Calculated properties

In experiments on undoped O2Si (amorphous, fused silica), the band gap is 8.9 eV. Within LDA, B on the Si site (BSi) in alpha-cristobalite O2Si (dopant: B, 25%) is found to have a computed largest spacing between adjacent energy levels near the Fermi level of 5.589 eV and a computed occupied-unoccupied gap of 0.000 eV. Within GFN1-xTB (tight binding), a neutral H interstitial in WMo3S7Te (P3m1) (36-atom cell) (remark: doubtful: it relaxed to a cell whose proportions differ from the given one's by over 8%) is found to have a computed largest spacing between adjacent energy levels near the Fermi level of 0.608 eV and a computed occupied-unoccupied gap of 0.000 eV.